orthorhombic Ba2SiO4 (Pnma) by WC (remark: doubtful: it includes the strain energy of another functional's geometry) => ΔHf -3.17 eV atom⁻¹; vs experiment: formation enthalpy = -2287.8 kJ/mol (298 K)
TiAg2 (P6/mmm), (10-11) surface, 8.9 Å film by DFT-PBEsol => theoretical energy band gap 0.00 eV
trigonal Ti3TaSn2(10-10) surface (P-3m1, trigonal), 8.1 Å film by DFT-r2SCAN => mean nearest-neighbor separation 2.747 Å, film thickness measured between the outermost atomic centers 7.057 Å, shortest nearest-neighbor distance 2.720 Å
Be3Zn4Te7 (R3m) by DFT-PBEsol => elastic stiffness constant C13 29.56 GPa, elastic stiffness constant C33 109.5 GPa, elastic stiffness constant C44 25.43 GPa, Voigt-Reuss-Hill Poisson ratio ν_VRH 0.273
orthorhombic Ga3AlNAs3 (Pmm2, orthorhombic), Ga_Al^0, 32-atom cell, from the pure elements by DFT-PBEsol => formation energy E_f 0.89 eV
Sn7GeSi6 (R3m), Pb substituting for Sn (site 6 of 7), 1 in 21 by vdW-DF3-opt1 => DOS within ~0.4 eV of EF 0.172 states/eV per atom
Mg3N2 (Ia-3), Pt substituting for Mg, 1 in 24 by PET-OMAD-S+D3(BJ) (machine-learned potential) => substitutional energy 3.89 eV
cubic Nb3Ir (Pm-3n, cubic), Al_Ir, 1 in 8 by DFT-PBEsol => substitutional energy 0.83 eV
SbTeCl, Te_Cl^0 in a sheet, 36-atom cell by DFT (LDA) (remark: doubtful) => E_vac − EF 5.46 eV
monoclinic Mn2Zn5(001) surface (C2/c, monoclinic), 10.2 Å film by DFT-r2SCAN (remark: not the ground state) => magnetic moment per atom 1.13 Bohr magnetons per atom
tetragonal LiCdPSe4(100) surface (I-4, tetragonal), 15.4 Å film by DFT-r2SCAN => CBM depth below vacuum 3.90 eV
wurtzite InN (P63mc, hexagonal), Cr_In, 1 in 24 by DFT-HSE06 (remark: doubtful: the moment doesn't fit the electron count, so bands are partly filled on this k-mesh) => theoretical largest Eg near the Fermi energy 0.876 eV, theoretical ε(lowest unoccupied) − ε(highest occupied) 0.000 eV, total magnetic moment per cell 2 μB, largest local magnetic moment (spin contribution) 1.879 μB; vs experiment: undoped InN (wurtzite, P63mc): band gap = 0.69 eV (0 K)